{"compound": "solid Sc(C12H22NO2)3 (C12H22NO2 has SMILES CCC(C=C([O-])C(C)(C)C)=NCCOC)", "system": "hypothetical molecular crystal isostructural with its erbium counterpart, space group P21/c, 4 formula units per primitive cell", "method": "rev-vdW-DF2", "average Sc-O bond distance [Å]": 2.167, "average Sc-N bond distance [Å]": 2.385, "closest approach of oxygen and hydrogen atoms in different molecules [Å]": 2.41, "closest approach of carbon and hydrogen atoms in different molecules [Å]": 2.73, "minimum intermolecular H–H distance [Å]": 2.16}